We ran optB88-vdW on B2 FeCo (space group No. 221) and found that its density of states at the Fermi energy is 0.861 states/eV per atom, its Fermi velocity averaged over the Fermi surface is 3.077 10⁵ m/s, its spin polarization around the Fermi energy is -69.12 % and its largest local magnetic moment (spin contribution) is 2.718 Bohr magnetons. In the lab, it shows an ordered moment of 2.9 μB (for Fe).